First-principles data

clean Ru(0001), band of the symmetric C-H stretch of CH3 bonded to three Ru (one mode per cell) at the reacting site after the step InMe3 → InMe2* + Me*, 1.0 nm² cell; rev-vdW-DF2 (remark: such values missed their lab check in r2SCAN+rVV10; the product may have lower forms); harmonic frequency: 2693 cm-1
AbbA BcA stacking configuration of the parallel CdCl2-on-GaSe bilayer, sites lettered from the bottom, anions in capitals, strained to a common lattice; DFT-LDA (remark: not checked against measurements); valence band edge referenced to the upper vacuum level: -5.905 eV; CB edge position vs. top vacuum level: -4.114 eV
the reaction CH2C(CH2)NCHCHN* → CH2C(CH2)N* + CHCHN* on Al-terminated NiAl(100); harmonic transition-state theory on RPBE//rev-vdW-DF2; log10 of the forward rate constant in s⁻¹ at 200 °C: 0.9; log10 of the forward rate constant in s⁻¹ at 300 °C: 3.1; log10 of the forward rate constant in s⁻¹ at 400 °C: 4.7; log₁₀(k_−1/s⁻¹), reverse step, per site with θ = 1 for each reacting adsorbate, T = 300 °C: -11.7
amorphous In-Zn-O with In:Zn = 1:5, hydroxyl's O at interstitial H (charge +1); r²SCAN with a full core hole (remark: such values missed their lab check; a learned potential made the glass; some sites include a lasting rearrangement of the glass); site-averaged O K-edge XANES centroid (27 sites, range 528–548 eV, broadening 1 eV, aligned to the experimental ZnO peak): 539.51 eV; min E_centroid across 27 sites for O K-edge XAS (528–548 eV, 1 eV broadening, calibrated on the measured ZnO peak): 538.80 eV; center of gravity of the O K-edge absorption spectrum between 528 and 548 eV (broadened by 1 eV, calibrated against the measured peak of ZnO, highest of 27 sites): 540.04 eV; 1-sigma spread of the intensity-weighted mean energy of the O K-edge absorption over 27 sites: 0.25 eV; normalized first moment of the O K-edge XAS (528 to 548 eV, 1 eV broadening, aligned to the measured ZnO peak), averaged across the 6 sites with bonds to 1 In and 2 Zn: 539.50 eV; centroid of the O K-edge X-ray absorption spectrum between 528 and 548 eV, broadened by 1 eV, aligned to the experimental peak of ZnO and averaged over the 19 sites where O is coordinated by 3 Zn: 539.52 eV
the aqueous oxidation of the Si-Si bond of Si(OH)3-SiH2OH (a cluster model of silicon) by H2O2, 3 further explicit waters, etchant at 1 mol/L, multistep oxidation; LC-ωPBE-D3(BJ)/SMD//B3LYP-D4 (remark: this method missed its lab check); ΔG of the reactant complex vs. separated reactants (25 °C): 18.4 kJ/mol; ΔG_TS1 vs. isolated reactants (Si–O bond making plus 2 H transfers, T = 25 °C): 78.2 kJ/mol; free-energy difference at 25 °C (first intermediate, an adduct, minus separated reactants): 71.9 kJ/mol; Gibbs free energy change from the separated reactants to the second intermediate, an adduct, at 25 °C: 58.0 kJ/mol; Gibbs energy of the third transition state relative to the separated reactants (Si-O forms, Si-Si breaks, O-O breaks and 2 H transfers, 25 °C): 120.6 kJ/mol; relative free energy of the product complex (PC) at 25 °C, with the sum of the isolated reactants set to zero: -560.0 kJ/mol
HfZrO4 in Pc, #7, substitutional rhodium impurity at the hafnium site (RhHf), net spin 2 μB at charge +1 and 1 μB at charge 0; DD-r²SCAN; generalised configuration coordinate offset ΔQ between the +1 and 0 charge states: 2.83 amu^½ Å; peak atomic displacement for the +1/0 charge-state pair: 0.24 Å
pristine (110) surface of rutile SnO2, ordered monolayer of the phosphonic acid C6H7O3P (R-PO(OH)2 → RPO3H* + H*, R = phenyl, H* on a surface anion), 4.66 molecules per nm², 2 per cell; r²SCAN+rVV10 on rev-vdW-DF2 geometries (remark: not checked against measurements; sensitive to the slab's thickness; not every molecule is bonded to the surface; protons moved, so the layer isn't quite the equation's product); grafting energy per molecule from the vapour onto the ungrafted surface (favourable when negative): -3.09 eV
lattice diffusion of Nb in fcc Ir; r²SCAN (remark: this method missed its lab check); Qd, including any defect formation: 4.36 eV
monoclinic HfO2 in P21/c, C on O's site next to Ta on Hf's site, charge +3, on the O site with 3 Hf at 2.04 to 2.14 Å, atom: C with 2 O at 1.52 Å, 1 Ta at 2.03 Å and 2 Hf at 2.37 to 2.80 Å, part of the defect; HSE06 ΔSCF on r²SCAN geometries (remark: such values missed their lab check); C 1s core-level binding energy shift relative to interstitial C in charge state +4: -5.72 eV
[TaO(C6H5O7)(OH)2]²⁻ in aqueous solution, distorted octahedral, singlet, ligand bound by 1 alcohol O and 2 carboxyl O, protonated at carboxyl O; ligand, in any protonation state: citrate; ωB97M-V/SMD//B3LYP-D4 with no outer waters; IAO net charge q(Ta): 1.87 e; IAO-based charge of coordinated citrate: -2.10 e; mean IAO partial charge on the OH ligands: -0.46 e; IAO-derived charge on the oxo (=O) ligand: -0.84 e; IAO charge on the most positive H: 0.398 e
initially bare α-Al2O3(1-102), after replacing 4.1 O per nm² by S, 1.22 nm² cell; RPBE//r²SCAN+rVV10; vacuum level offset between the modified and unmodified surfaces (modified minus unmodified), referenced to the bulk-like region of the slab: 1.60 eV
low-density amorphous InGaZnO4 (4.75 g/cm³), Zn atom (bonded to 3 O; to 5 O without the defect; 2.73 Å from the defect) at an O vacancy holding one H (charge -1; as H on metal; the missing O was bonded to 2 In, 1 Ga and 1 Zn; nearest metals In at 1.7 Å, Ga at 2.0 Å, In at 2.4 Å, Zn at 2.7 Å and Zn at 3.4 Å); r²SCAN (remark: such values missed their lab check; a learned potential made the glass; it may ionize in a larger cell; metals trap two of the electrons, and in HSE06 such forms are almost never as stable as charge +1; the sign means little, as η is near 1); nuclear quadrupole coupling constant C_Q of ⁶⁷Zn: -44.8 MHz; EFG asymmetry parameter η: 0.93
OH⁻-mediated Ge–O cleavage of Ge(OH)2F-OSiH3, a cluster model of oxidized SiGe, in aqueous solution, 3 further explicit waters, etchant at 1 mol/L, associative path; ωB97M-V/SMD//B3LYP-D4 (remark: this method missed its lab check; no saddle was found, so a constrained structure stands in for it); electronic energy of TS1 (Ge–O bond formation) relative to the isolated reactants: -89.4 kJ/mol
amorphous In2O3, O atom (bonded to 4 In; 3.44 Å from the defect) at an O vacancy (charge 0; the missing O was bonded to 3 In; nearest metals In at 1.8 Å, In at 2.0 Å, In at 2.6 Å, In at 3.5 Å and In at 3.8 Å); HSE06 on r²SCAN geometries (remark: such values missed their lab check; a learned potential made the glass; the structure isn't a minimum in HSE06); C_Q(¹⁷O): -2.17 MHz
zinc-blende InP in F-43m, B on In's site next to interstitial H, charge 0, spin 1/2, about C3v symmetry, nucleus: In with 4 P at 2.56 to 2.57 Å, 10.76 Å from the atom with the most spin, mean of 3 alike; DD-PBE0 on HSE06 geometries (remark: this charge is never the stable one; the isotropic part lacks core polarization); ¹¹⁵In isotropic hyperfine constant: 8.34 MHz; axial component of the ¹¹⁵In hyperfine tensor, (A∥ − a_iso)/2: 0.35 MHz
Ru(CO)4* → Ru(CO)3* + CO* on Si-precovered (14.4 nm⁻²) Ru/Si-terminated CsCl-type RuSi(110), 0.97 nm² cell; rev-vdW-DF2; r(Ru···C) of the scissile bond in the transition structure: 3.26 Å; magnitude of the TS imaginary frequency with the slab atoms held fixed: 37 cm-1; net Bader charge of the adsorbate at the transition state: -2.38 e; zero-point energy correction to the forward activation energy: -0.03 eV